Simulation summary

## orthorhombic AlCu3 (space group Pmmn), self-supporting film (orientation (100), thickness 0.63 nm), 3-layer slab (a shorter than b), T = 300 K, transport along [010]
RPBE on rescaled r2SCAN geometries results
remark: not checked against measurements
ballistic Landauer conductance per unit width at μ − E_F = -0.2 eV: 8.90 G₀/nm
ballistic Landauer conductance per unit width at μ − E_F = -0.1 eV: 9.02 G₀/nm
ballistic Landauer conductance per unit width at μ − E_F = +0.1 eV: 8.85 G₀/nm
ballistic Landauer conductance per unit width at μ − E_F = +0.2 eV: 8.84 G₀/nm

## gas-phase protolysis W((CH3)3CN)2(N(CH3)2)2 + HI → W((CH3)3CN)2(N(CH3)2)I + HN(CH3)2
r2SCAN-D4//ωB97X-D3(BJ) results
remark: the same calculation in ωB97M-V missed its lab check on transition metals' reaction enthalpies
ΔH of reaction at 298 K: -71.7 kJ/mol

## As on Si's site near the interface of SiO2 on Si3N4, 1.1 Å into the amorphous SiO2 from interface 2, at a site bonded to 1 N + 3 O
hybrid DFT (HSE06) results
remark: one site in one model; shallow levels aren't counted
stable charge state at the a-Si3N4 VBM: 1 e
stable charge q with the Fermi energy at the amorphous Si3N4 conduction-band edge: -1 e

## α-cristobalite SiO2(101) with 4.9 single silanols per nm², loss peak (mostly the O-H stretch of weakly hydrogen-bonded OH bonded to Si; the lower in wavenumber of 2 such) in the infrared difference spectrum (after less before, reacting groups only, field normal to the surface, 20 cm-1 line width) of the step O-H* + SiH3(NiPr2) → O-SiH3* + HNiPr2, 1.6 nm² cell
r2SCAN+rVV10 results
remark: such values missed their lab check in r2SCAN+rVV10; the product may have lower forms
ω_harm: 3697 cm^-1

## bixbyite In2O3 (space group Ia-3), N on O's site next to Zn on In's site, charge -1, spin 1/2, on the In site with 6 O at a mean 2.19 Å, about C1 symmetry, nucleus: In with 1 N at 2.16 Å and 5 O at 2.18 to 2.24 Å, 2.16 Å from the atom with the most spin
DD-PBE0 on HSE06 geometries results
remark: the isotropic part lacks core polarization
isotropic part of the ¹¹⁵In hyperfine interaction: -194 MHz
anisotropic ¹¹⁵In hyperfine interaction constant b (A∥ = a + 2b): -3.18 MHz

## monoclinic ZrO2 (space group P21/c), C on O's site next to Si on Zr's site, charge +3, at a 3-fold site of O, C1 symmetry, local vibrational mode: the 2nd highest of 3, mainly a stretch of O-C
DFT (r2SCAN) results
fraction of the mode's kinetic energy localized on the defect's C atom: 0.67
fraction of the mode's kinetic energy on one O atom 1.38 Å from the defect C atom: 0.25
fraction of the mode's kinetic energy on one O atom 1.33 Å from the defect C atom: 0.04
fraction of the mode's kinetic energy localized on the defect's Si atom: 0.02

## near-interface trivalent silicon (two Si back bonds, one O back bond), HfSiO4 on Si(001), 0.7 Å into the Si from interface 1, the upper (001) face of Si against HfSiO4, total charge 0, reaction: Si-H + H′2 → Si-H′ + HH′
hybrid DFT (HSE06) results
remark: one path at one site in one model; the products have a lower arrangement; this method missed its lab check
energy of the transition state relative to the final state: 1.91 eV
total-energy change from initial to final state: 0.16 eV

## a-GaZnO (Ga:Zn = 1:5), O atom (bonded to 4 Zn; 3.31 Å from the defect) at an O vacancy (charge +2; the missing O was bonded to 4 Zn; nearest metals Zn at 2.0 Å, Zn at 2.2 Å, Zn at 2.6 Å, Zn at 2.9 Å and Zn at 3.3 Å)
HSE06 on r2SCAN geometries results
remark: such values missed their lab check; a learned potential made the glass
nuclear quadrupole coupling constant C_Q of ¹⁷O: 3.83 MHz

## amorphous InGaZnO4 slab bearing 6.9 OH per square nanometer of surface, band of the rock of CH3 bonded to C (mixed with the C-C stretch of CH3 bonded to C; the lower in wavenumber of 2 such; one mode per cell) at the reacting site before the step O-SiH2(NEt2)* + H2O → O-SiH2(OH)* + HNEt2 (earlier: SiH2(NEt2)2 binds at O-H and loses NEt2 as HNEt2), supercell cross-section 1.2 nm²
rev-vdW-DF2 results
remark: not checked against measurements; one small patch, and a learned potential made the glass
per-cell infrared absorption intensity for light polarized normal to the surface: 0.3 km/mol

## pre-abstraction complex for Al(C2H5)3 + CF3 → Al(CH3CH)(C2H5)2 + CHF3 (gas phase), in the doublet electronic state
PBE0-D3(BJ)//ωB97X-D3(BJ) results
remark: not checked against measurements
298 K enthalpy referenced to the isolated reactants: -74.6 kJ/mol

## amorphous In-Ga-Zn oxide (In:Ga:Zn = 5:1:6), Zn atom (neighbours O at 1.94, 1.98 and 2.01 Å; H at 1.71 Å; nearest metal Zn at 3.01 Å; 1.71 Å from the defect) at an O vacancy holding two H (charge +2; as one H on metal and a hydroxyl; the missing O was bonded to 4 Zn; nearest metals Zn at 1.9 Å, Zn at 1.9 Å, Zn at 2.0 Å, Zn at 2.0 Å and Ga at 3.6 Å)
LAK on r2SCAN geometries results
remark: such values missed their lab check; a learned potential made the glass
⁶⁷Zn quadrupole coupling constant (C_Q): -12.8 MHz
EFG asymmetry parameter η: 0.13

## bare Rh(111), ordered monolayer of the thiol C10H5F17S (R-SH → RS* + ½ H2, R = 1H,1H,2H,2H-perfluorodecyl), 2.3 molecules per nm², 1 per cell
rev-vdW-DF2 results
remark: this kind of calculation missed its lab check; such tilts were far too large
chain tilt angle from the surface normal: 57 °

## amorphous multicomponent oxide with In, Ga and Zn cations in a mole ratio of 2:1:1, 99 O atoms, defect-free quenched configuration #8
DFT (r2SCAN) results
remark: not checked against measurements; a learned potential made the glass
width (standard deviation) of the distribution of initial-state 1s shifts over oxygen atoms: 0.37 eV
most negative O 1s core-level binding-energy shift from the average (initial-state approximation): -0.91 eV
highest O 1s binding energy shift from the atoms' average in the initial-state approximation: 1.08 eV

## cubic magnesium monoxide (space group Fm-3m), substitutional B impurity at the Mg site complexed with a substitutional F impurity at the O site, charge +1, spin 1/2, about Cs symmetry, nucleus: Mg with 6 O at 2.04 to 2.11 Å and 1 B at 2.54 Å, 2.54 Å from the atom with the most spin, mean of 2 alike
hybrid DFT (HSE06) results
remark: the isotropic part lacks core polarization
²⁵Mg principal hyperfine coupling constant of smallest magnitude: -3.66 MHz
²⁵Mg principal hyperfine coupling constant of intermediate magnitude: -3.72 MHz
²⁵Mg principal hyperfine coupling constant of largest magnitude: -4.16 MHz

## β-Si3N4(0001) with 6.0 NH2 and 6.0 NH per nm², reaction N-SiH2Me* + NH3 → N-SiHMe(NH2)* + H2 (co-reactant's ligand exchange; following N-H* + SiH3Me → N-SiH2Me* + H2; the grafted Si is bonded to one NH of the surface), 1.50 nm² cell
r2SCAN+rVV10 results
E_HOMO (slab, vs. vacuum, after reaction, any gas product removed): -4.49 eV
E_LUMO − E_vac of the slab after reaction, with any gaseous byproduct removed: -0.65 eV
net change over the step in the simulation cell's out-of-plane dipole (positive outwards, initial surface to final surface, any gas-phase product removed): -0.04 e Å

## hexagonal titanium diboride (space group P6/mmm), Li_i migration
optB86b-vdW on r2SCAN geometries results
remark: not checked against measurements
in-plane migration barrier, (001) plane: 0.35 eV
E_m (3D): 1.78 eV